Calculated properties

| Compound | Case | Method | Remark | Result |
|---|---|---|---|---|
| amorphous In-Ga-Zn oxide (In:Ga:Zn = 1:1:2) | Zn atom (bonded to 4 O at 1.92 to 2.09 Å), defect-free, quenched sample 3 | r²SCAN | such values missed their lab check; a learned potential made the glass | zinc-67 quadrupolar coupling C_Q 28.0 MHz; electric-field-gradient (EFG) asymmetry η 0.21 |
| amorphous InGaZnO4 of low density (5.24 g/cm³) | Zn atom (bonded to 4 O at 1.86 to 2.05 Å), defect-free, quenched sample 4 | LAK on r2SCAN geometries | such values missed their lab check; a learned potential made the glass | zinc-67 quadrupolar coupling C_Q -25.5 MHz |
| indium zinc oxide (amorphous, 1 In per 3 Zn) | Zn atom (bonded to 4 O; 2.41 Å from the defect) at an O vacancy holding one H (charge -1; as H on metal; the missing O was bonded to 4 Zn; nearest metals Zn at 1.3 Å, Zn at 1.7 Å, Zn at 1.7 Å, Zn at 2.8 Å and In at 3.3 Å) | LAK on r2SCAN geometries | such values missed their lab check; a learned potential made the glass; it may ionize in a larger cell; metals trap two of the electrons, and in HSE06 such forms are almost never as stable as charge +1; includes a lasting rearrangement of the glass | zinc-67 quadrupolar coupling C_Q 31.7 MHz |
| amorphous In-Ga-Zn oxide (In:Ga:Zn = 1:1:4) | Zn atom (bonded to 4 O; 3.57 Å from the defect) at interstitial H (charge -1; as a hydroxyl; nearest metals Zn at 2.2 Å, Zn at 2.4 Å, Zn at 2.4 Å, Ga at 2.6 Å and In at 2.9 Å) | LAK on r2SCAN geometries | such values missed their lab check; a learned potential made the glass; it may ionize in a larger cell; metals trap two of the electrons, and in HSE06 such forms are almost never as stable as charge +1 | zinc-67 quadrupolar coupling C_Q 18.1 MHz |
| In-Ga-Zn oxide (amorphous, 1:3:2 metal atomic ratio) | Zn atom (neighbours O at 1.94, 1.98 and 2.11 Å; H at 1.63 Å; nearest metal Ga at 3.00 Å; 1.63 Å from the defect) at an O vacancy holding one H (charge -1; as H on metal; the missing O was bonded to 1 In, 1 Ga and 2 Zn; nearest metals Ga at 1.5 Å, Zn at 1.9 Å, Zn at 2.6 Å, In at 2.7 Å and Ga at 3.6 Å) | r²SCAN | such values missed their lab check; a learned potential made the glass; it may ionize in a larger cell; metals trap two of the electrons, and in HSE06 such forms are almost never as stable as charge +1 | zinc-67 quadrupolar coupling C_Q -21.5 MHz; electric-field-gradient (EFG) asymmetry η 0.30 |
| gallium zinc oxide (amorphous, 1 Ga per 5 Zn) | Zn atom (bonded to 4 O at 1.90 to 2.08 Å), defect-free, quenched sample 2 | r²SCAN | such values missed their lab check; a learned potential made the glass | zinc-67 quadrupolar coupling C_Q 27.0 MHz; electric-field-gradient (EFG) asymmetry η 0.41 |
| amorphous Ga-Zn oxide (Ga:Zn = 1:2) | Zn atom (bonded to 4 O; 3.41 Å from the defect) at an O vacancy holding two H (charge 0; as two H on metals; the missing O was bonded to 1 Ga and 3 Zn; nearest metals Zn at 1.6 Å, Ga at 1.9 Å, Zn at 1.9 Å, Zn at 3.0 Å and Zn at 3.2 Å) | r²SCAN | such values missed their lab check; a learned potential made the glass | zinc-67 quadrupolar coupling C_Q 32.2 MHz; electric-field-gradient (EFG) asymmetry η 0.57 |
| In-Ga-Zn oxide (amorphous, 1:2:1 metal atomic ratio) | Zn atom (neighbours O at 1.90, 1.91 and 2.17 Å; H at 1.70 Å; nearest metal In at 3.11 Å; 1.7 Å from the defect) at an O vacancy holding two H (charge +2; as one H on metal and a hydroxyl; the missing O was bonded to 1 In, 2 Ga and 1 Zn; nearest metals Zn at 1.8 Å, In at 2.0 Å, Ga at 2.4 Å, Ga at 2.8 Å and Ga at 3.2 Å) | HSE06 on r2SCAN geometries | such values missed their lab check; a learned potential made the glass; includes a lasting rearrangement of the glass | zinc-67 quadrupolar coupling C_Q -27.7 MHz; electric-field-gradient (EFG) asymmetry η 0.74 |
| amorphous In-Ga-Zn oxide (In:Ga:Zn = 3:2:1) | Zn atom (bonded to 4 O; 2.65 Å from the defect) at interstitial H (charge -1; as a hydroxyl; nearest metals Ga at 2.4 Å, Zn at 2.6 Å, In at 2.7 Å, Ga at 2.8 Å and In at 2.9 Å) | HSE06 on r2SCAN geometries | such values missed their lab check; a learned potential made the glass; it may ionize in a larger cell; metals trap two of the electrons, and in HSE06 such forms are almost never as stable as charge +1 | zinc-67 quadrupolar coupling C_Q 18.4 MHz |
| In-Ga-Zn oxide (amorphous, 5:1:6 metal atomic ratio) | Zn atom (bonded to 3 O; to 4 O without the defect; 3.39 Å from the defect) at an O vacancy holding one H (charge -1; as H on metal; the missing O was bonded to 1 In, 1 Ga and 2 Zn; nearest metals Zn at 1.9 Å, Ga at 1.9 Å, In at 2.2 Å, Zn at 2.3 Å and Zn at 3.4 Å) | LAK on r2SCAN geometries | such values missed their lab check; a learned potential made the glass; it may ionize in a larger cell; metals trap two of the electrons, and in HSE06 such forms are almost never as stable as charge +1 | zinc-67 quadrupolar coupling C_Q 11.3 MHz |
| indium zinc oxide (amorphous, 1 In per 5 Zn) | Zn atom (bonded to 4 O; 2.69 Å from the defect) (the higher in coupling of 2 such) at interstitial H (charge -1; as H on metal; nearest metals Zn at 1.6 Å, Zn at 1.7 Å, Zn at 2.7 Å, Zn at 2.7 Å and Zn at 2.8 Å) | r²SCAN | such values missed their lab check; a learned potential made the glass; usually not the lowest form at this charge | zinc-67 quadrupolar coupling C_Q -14.5 MHz; electric-field-gradient (EFG) asymmetry η 0.84 |
| indium zinc oxide (amorphous, 1 In per 1 Zn) | Zn atom (bonded to 5 O; to 4 O without the defect; 2.64 Å from the defect) at interstitial H (charge +1; as a hydroxyl; nearest metals Zn at 2.5 Å, In at 2.6 Å, In at 2.6 Å, Zn at 2.6 Å and Zn at 2.9 Å) | r²SCAN | such values missed their lab check; a learned potential made the glass; includes a lasting rearrangement of the glass | zinc-67 quadrupolar coupling C_Q 14.6 MHz; electric-field-gradient (EFG) asymmetry η 0.23 |
| In-Ga-Zn oxide (amorphous, 10:1:1 metal atomic ratio) | Zn atom (bonded to 5 O; 3.06 Å from the defect) at interstitial H (charge -1; as H on metal; nearest metals In at 2.0 Å, In at 2.0 Å, In at 2.5 Å, In at 3.0 Å and Zn at 3.1 Å) | LAK on r2SCAN geometries | such values missed their lab check; a learned potential made the glass; usually not the lowest form at this charge | zinc-67 quadrupolar coupling C_Q 23.1 MHz |
| In-Ga-Zn oxide (amorphous, 2:2:1 metal atomic ratio) | Zn atom (bonded to 5 O; 3.33 Å from the defect) at interstitial H (charge +1; as a hydroxyl; nearest metals Zn at 2.5 Å, Zn at 2.7 Å, Ga at 2.8 Å, In at 2.8 Å and In at 2.9 Å) | LAK on r2SCAN geometries | such values missed their lab check; a learned potential made the glass | zinc-67 quadrupolar coupling C_Q -20.0 MHz |
| In-Ga-Zn oxide (amorphous, 5:1:3 metal atomic ratio) | Zn atom (with a share of the trapped electrons; neighbours O at 2.00, 2.05 and 2.46 Å; nearest metal Zn at 2.51 Å; 1.84 Å from the defect) at an O vacancy (charge 0; the missing O was bonded to 2 In and 2 Zn; nearest metals Zn at 1.7 Å, Zn at 1.8 Å, In at 2.4 Å, In at 2.7 Å and Zn at 2.7 Å) | LAK on r2SCAN geometries | such values missed their lab check; a learned potential made the glass | zinc-67 quadrupolar coupling C_Q 31.4 MHz; electric-field-gradient (EFG) asymmetry η 0.64 |
| amorphous In-Ga-Zn oxide (In:Ga:Zn = 2:1:2) | Zn atom (bonded to 4 O; 2.59 Å from the defect) at interstitial H (charge -1; as a hydroxyl; nearest metals Zn at 2.6 Å, In at 2.7 Å, In at 2.7 Å, In at 2.8 Å and Zn at 3.0 Å) | LAK on r2SCAN geometries | such values missed their lab check; a learned potential made the glass; metals trap two of the electrons, and in HSE06 such forms are almost never as stable as charge +1; includes a lasting rearrangement of the glass | zinc-67 quadrupolar coupling C_Q -18.9 MHz |